DFT results

compound  symmetry  system  observed  functional  remark  result
ordered Ge₀.₅Si₀.₅  P6₃mc  temperature: 300  -  DFT-HSE06  -  HSE06 κ_ph(300 K) along the crystallographic c axis from the Peierls–Boltzmann equation 91.60 W/m·K; Δκ_L/κ_L from natural to isotopically pure composition (HSE06, 300 K) 42.1 %
Mn₄Ti₃Ge₅O₂₀  P1̄  -  -  r2SCAN+U  -  theoretical density 4.55 g/cm³; energy relative to the most stable decomposition products 27 meV per atom
Pb₂HfO₄  Pbam  -  -  B3LYP  -  high-frequency dielectric constant ε_∞ 4.57; min. optical phonon freq. (Γ point) 41 cm^-1; highest Γ-point phonon frequency including LO–TO splitting 643 cm^-1
Sr₂HfS₄  Pbam  -  -  r2SCAN+rVV10  -  E_f -2.20 eV/atom
Ta₂CN  P4/mmm  -  -  DFT-r2SCAN  -  root-mean-square Fermi speed ⟨v_F²⟩^(1/2) 10.08 10⁵ m/s; a-axis plasma energy ħω_p 9.47 eV; b-axis plasma frequency 9.47 eV; c-axis plasma energy ħω_p 9.22 eV
CuGeAsSe  R3m  -  -  DFT-r2SCAN  -  theoretical density 5.54 g/cm³; energy relative to the most stable decomposition products -4 meV per atom; E_coh per atom 3.48 eV/atom; density of states at the Fermi energy 0.12 per eV per atom
LiAlSi₃C₄  P6₃mc  -  -  DFT-r2SCAN  -  net spin moment 0.00 μB/atom
Co₂AlRh₃Se₂S₆  R3̄m  (101̄4) surface plane  -  r2SCAN+rVV10  -  surface energy per unit area 1.28 J/m2
lanthanum platinum borocarbide (LaPt₂B₂C)  I4/mmm  -  -  DFT-r2SCAN  -  300 K resistivity of 8-nm-wide square nanowires calculated with the r²SCAN functional 44.1 μΩ-cm
BeGaNS  P3m1  -  -  DFT-r2SCAN  -  electronic contribution to the dielectric constant from r2SCAN 5.55
Al₁₁O₁₅N  P1  (001) surface plane  -  DFT-r2SCAN  may be polar  surface energy per unit area 1.72 J/m2
Ti₂SnO₆  P321  (101̄1) surface plane  -  DFT-r2SCAN  -  surface energy per unit area 1.22 J/m2
K₂Zn₂As₂Br  I4/mmm  -  -  DFT-r2SCAN  -  net spin moment 0.00 μB/atom
scandium polonide (ScPo)  Fm3̄m  -  -  DFT-r2SCAN  -  transport spin polarisation P_t (negative for minority spin) 0.00 %; smallest principal value of the plasma frequency tensor 3.79 eV; ħω_p (largest principal component) 3.79 eV; bulk resistivity times mean free path, ρ_0λ 15.6 10⁻¹⁶ Ω m²; product of bulk resistivity and mean free path along the most favourable axis 15.6 10⁻¹⁶ Ω m²; resistivity scaling figure of merit ρ_0 × λ (worst axis) 15.6 10⁻¹⁶ Ω m²
stannous telluride (SnTe)  Pnma  -  SnTe (cubic, Fm-3m): formation enthalpy = -61.1 kJ/mol, or -0.317 eV/atom  r2SCAN+rVV10  -  E_f -0.27 eV/atom
(S₆)(As₄O₆)  R3̄m  (213̄4) surface plane  -  r2SCAN+rVV10  -  surface energy per unit area 0.17 J/m2
Y₂TiS₅  Pbam  -  -  TASK  -  calculated bandgap 0.23 eV
GdTaO3  P21  (10-2) surface  -  DFT-r2SCAN  -  surface energy per unit area 1.73 J/m2
Ca₂LaTaO₆  P1̄  (112̄) surface plane  -  DFT-r2SCAN  -  surface energy per unit area 1.16 J/m2
Mg₂Be₄CO₄  I4/mmm  temperature: 300  -  Boltzmann equation in r2SCAN  -  average κ_L (r2SCAN, 300 K) 28.2 W/m·K; lowest directional κ_L at 300 K (r2SCAN, phonon BTE) 11.92 W/m·K; lattice thermal conductivity anisotropy ratio κ_max/κ_min at 300 K (BTE, r2SCAN) 3.04; r2SCAN Boltzmann-equation mean phonon linewidth relative to frequency at 300 K 1.26 %; relative coherence contribution to the lattice thermal conductivity at 300 K (BTE, r2SCAN) 2.76 %
Na₃GaV₂O₄  R3̄m  -  -  r2SCAN, from the optical spectrum  -  intraband plasma frequency 3.98 eV
MnCoP₄  P2₁2₁2  (001) surface plane, NSP calculation  -  DFT-r2SCAN  -  surface energy per unit area 1.83 J/m2
ordered Ga₀.₇₅Al₀.₂₅P  P4̄3m  -  -  DFT-HSE06  -  κ_ph(300 K) along a from HSE06 Boltzmann transport calculations 62.15 W/m·K; κ_lat along the b axis at 300 K from the phonon Boltzmann equation in HSE06 62.15 W/m·K; HSE06 κ_ph(300 K) along the crystallographic c axis from the Peierls–Boltzmann equation 62.15 W/m·K; Λ_50 at 300 K (phonon BTE, HSE06) 868.6 nm; average lattice thermal conductivity without isotope scattering at 300 K from the Boltzmann transport equation using HSE06 64.34 W/m·K; fraction of the scattering of heat-carrying phonons arising from four-phonon (4ph) processes in an HSE06 Boltzmann transport calculation at 300 K 8.5 %
Cs₄Hf₂OF₁₂  P1  -  -  r2SCAN+rVV10  -  net spin moment 0.00 μB/atom